* C in No. 227, substitutional lithium, charge +1, spin 1, about C3v symmetry, nucleus: C with 4 C at 1.47 to 1.55 Å, 1.47 Å from the atom with the most spin, mean of 6 alike: r2SCAN on HSE06 geometries (remark: may be spin-contaminated; in a test radical the isotropic part was over 25% off the all-electron value) isotropic ¹³C hyperfine coupling constant -8.00 MHz, ¹³C anisotropic hyperfine parameter b (A∥ = a + 2b) 1.32 MHz
* 4H-SiC in P63mc, vanadium (V, which isn't a vacancy) on Si's site next to interstitial H, 4H polytype, charge -1, spin 1/2, on the hexagonal site of Si, about Cs symmetry, nucleus: C with 3 Si at 1.84 to 1.87 Å and 1 V at 2.00 Å, 2.0 Å from the atom with the most spin, mean of 2 alike: DD-PBE0 on HSE06 geometries (remark: a mean over unlike nuclei or directions) isotropic ¹³C hyperfine coupling constant -15.2 MHz, ¹³C anisotropic hyperfine parameter b (A∥ = a + 2b) 1.13 MHz, spin density integrated over the atom's Voronoi cell -0.010 electrons
* polar orthorhombic HfO2 in No. 29, yttrium-for-hafnium substitution paired with a carbon-for-oxygen substitution, charge 0, spin 1/2, on the O site with 4 Hf at a mean 2.18 Å, about C1 symmetry, nucleus: C with 1 O at 1.44 Å, 3 Hf at 2.21 to 2.38 Å and 1 Y at 2.59 Å, part of the defect and with the most spin: PBEsol on HSE06 geometries (remark: the electron may be partly the host's own) isotropic ¹³C hyperfine coupling constant 45.7 MHz, ¹³C anisotropic hyperfine parameter b (A∥ = a + 2b) 57.7 MHz, spin density integrated over the atom's Voronoi cell 0.601 electrons
* hafnium zirconium oxide (HfZrO4) in No. 7, strontium-for-hafnium substitution paired with a carbon-for-oxygen substitution, polar orthorhombic phase, Hf and Zr in alternate (001) planes, charge -1, spin 1/2, on the O site with 2 Hf and 1 Zr at a mean 2.11 Å, about C1 symmetry, nucleus: C with 1 O at 1.45 Å, 1 Zr at 2.17 Å, 2 Hf at 2.17 to 2.86 Å and 1 Sr at 2.61 Å, part of the defect and with the most spin: DD-PBE0 on HSE06 geometries isotropic ¹³C hyperfine coupling constant 63.3 MHz, ¹³C anisotropic hyperfine parameter b (A∥ = a + 2b) 63.8 MHz, spin density integrated over the atom's Voronoi cell 0.696 electrons
* wurtzite AlN, titanium-for-aluminum substitution paired with a carbon-for-nitrogen substitution, charge -1, spin 1/2, about Cs symmetry, nucleus: C with 3 Al at 1.89 to 1.92 Å and 1 Ti at 1.93 Å, part of the defect, 1.93 Å from the atom with the most spin: PBEsol on HSE06 geometries isotropic ¹³C hyperfine coupling constant -10.0 MHz, ¹³C anisotropic hyperfine parameter b (A∥ = a + 2b) 1.34 MHz, spin density integrated over the atom's Voronoi cell -0.017 electrons
* α-Al2O3, fluorine-for-oxygen substitution paired with a carbon-for-oxygen substitution, charge 0, spin 1/2, about C1 symmetry, nucleus: C with 4 Al at 1.90 to 1.97 Å, part of the defect and with the most spin: HSE06 isotropic ¹³C hyperfine coupling constant 32.9 MHz, ¹³C anisotropic hyperfine parameter b (A∥ = a + 2b) 64.9 MHz, spin density integrated over the atom's Voronoi cell 0.731 electrons, PAW-sphere s spin population of the atom 0.017 electrons, PAW-sphere p spin population of the atom 0.363 electrons